Simulation summary

| crystal | symmetry | case | functional | remark | result |
|---|---|---|---|---|---|
| Ca5Ge3O | Fmmm | In_{Ge} center (site 3 of 3), 1 in 12 | LDA | - | DOS near E_F (about ±0.4 eV) 0.543 states/eV per atom |
| ZrNbMo | Imma | neutral Nb-on-Zr antisite, 36-atom cell | r2SCAN | - | DOS near E_F (about ±0.4 eV) 0.996 states/eV per atom |
| Ca-Rh-Al compound CaRh2Al2 | P4/mbm | (1 0 0)-oriented surface, 7.4 Å film | PET-MAD-S 1.6 (machine-learned potential) | - | surface energy per unit area 1.9 J/m2 |
| PtAg3 | I4/mmm | (100) surface, 8.1 Å film | r2SCAN | - | average nearest-neighbor distance ⟨d_NN⟩ 2.783 Å; z_max − z_min of the slab's atomic positions 6.163 Å; closest atom–atom distance 2.752 Å |
| Sc6MnZnN2 | R32 | - | HSE06 | doubtful: it includes the strain energy of another functional's geometry | formation energy referenced to the R-3c phases of Sc3ZnN and Sc3MnN 10.35 meV per atom |
| InRbPo | Cmcm | - | HSE03 | - | calculated energy gap 0.0 eV |
| IrSn4 | P4/nbm | (100) surface, 12.7 Å film | PBEsol | - | average nearest-neighbor distance ⟨d_NN⟩ 2.668 Å; z_max − z_min of the slab's atomic positions 11.87 Å; closest atom–atom distance 2.585 Å |
| CaBa3Te2Se2 | Cmmm | - | PBEsol+D3(BJ) | - | calculated energy gap 1.5 eV |
| Tl2Te3 (thallium telluride) | C2/m | Sb_{Te} center (4-fold site), 1 in 18 | PBEsol | doubtful | energy of substitution -0.1 eV |
| Zr2Ti3Ge4 (zirconium titanium germanide) | P21/c | (0 1 0)-oriented surface, 3.4 Å film | HSEsol | - | electron work function 3.4 eV |
| MgCd5ZnTe7 (magnesium cadmium zinc telluride) | R3m | neutral V_{Te} center (site 7 of 7), 42-atom cell, from the pure elements | r²SCAN+SOC | doubtful: it includes the strain energy of another functional's geometry | defect formation energy 2.9 eV |
| PdZrWSe6 (palladium zirconium tungsten selenide) | Cm | atomically thin sheet, 1 layer | HSE06+D3(BJ) | - | DOS near E_F (about ±0.2 eV) 0.203 states/eV per atom |
| Mo-Cr compound MoCr4 | I4/m | neutral V_{Cr} center, 25-atom cell, Mo-rich | PET-MAD-S 1.6 (machine-learned potential) | - | defect formation energy 3.0 eV |
| VTaC2 (vanadium tantalum carbide) | C2/m | (1 0 0)-oriented surface, 19.4 Å film | HSE06 | - | DOS near E_F (about ±0.2 eV) 0.298 states/eV per atom |
| Pb4SeTe3 | Pm | neutral Se_{Te} center (site 1 of 3), 32-atom cell | HSE06 | doubtful | calculated largest energy gap near the Fermi level 0.559 eV; calculated E_gap (HOMO-LUMO) 0.559 eV |
| SrRuFeO6 (strontium ruthenium iron oxide) | P312 | Mn_{Fe} center, 1 in 6 | r2SCAN | - | calculated E_gap (HOMO-LUMO) 0.000 eV |
| Mg-Ga compound MgGa3 | Pm-3m | neutral Ga_{i} center, 32-atom cell | vdW-DF-cx | doubtful | DOS near E_F (about ±0.4 eV) 0.387 states/eV per atom |
| Au-Al compound Au2Al | - | slab model of the (110) surface, about 8 Å thick, with In for the outermost Al | r2SCAN | - | electron work function 4.2 eV |
| Hf2CSe | R3m | (11-20)-oriented surface, 10.1 Å film | HSE03 | - | calculated energy gap 0.0 eV |
| gamma-MoC | - | Mg_{Mo} center, 1 in 18 | PBEsol | - | energy of substitution 3.8 eV |
| Ba-Zn-Ga compound Ba5Zn4Ga | P4/mmm | - | PBEsol | - | ΔE_f -0.2 eV atom⁻¹ |
| rock-salt CdSe | - | Gd_{Cd} center, 1 in 16 | r2SCAN | doubtful: it includes the strain energy of another functional's geometry | energy of substitution -3.7 eV |
| Mo2TaNbAs6 (molybdenum tantalum niobium arsenide) | Cm | - | PBEsol | - | ΔE_f -0.4 eV atom⁻¹ |
| CdZn2S3 (cadmium zinc sulfide) | P63mc | Au_{Zn} center (site 2 of 2), 1 in 16 | HSE06 | doubtful: the run may have ended in a false, metastable or unconverged electronic or spin state | calculated largest energy gap near the Fermi level 2.204 eV; net magnetic moment of the simulation cell (spin only) 0.000 μ_B; max. atomic spin moment m_s 0.000 μ_B |
| Sr-Ca-Ag compound SrCaAg2 | - | slab model of the (110) surface, about 11 Å thick, with Y for the outermost Ca | HSE06 | - | calculated energy gap 0.0 eV |
| HfPt2NiSi4 (hafnium platinum nickel silicide) | Pm | Pd_{Pt} center (9-fold site), 1 in 8 | PET-OMAD-S (machine-learned potential) | - | energy of substitution 0.3 eV |
| Y2Pd6B (yttrium palladium boride) | R-3m | (0001)-oriented surface, 18.5 Å film | PET-MAD-S 1.6 (machine-learned potential) | doubtful | surface energy per unit area 1.3 J/m2 |
| Ti5Si (titanium silicide) | Cmmm | Mn_{Ti} center (site 1 of 3), 1 in 30 | WC | - | DOS near E_F (about ±0.4 eV) 1.320 states/eV per atom |
| WSTe | - | neutral V_{W} center (12-fold site) in a sheet, 36-atom cell | MS0 | - | E_vac − E_VBM 4.9 eV |
| Mg2Si3O8 | C2/m | (1 1 0)-oriented surface, 9.4 Å film | HSE06 | - | calculated lowest direct bandgap 6.197 eV |
| Mg-Y-Ga compound MgY2Ga2 | P4/mbm | - | SG4 | - | DOS near E_F (about ±0.4 eV) 0.735 states/eV per atom |
| La4RuIr | Cmmm | (010) surface, 14.2 Å film | r2SCAN | - | electron work function 2.7 eV |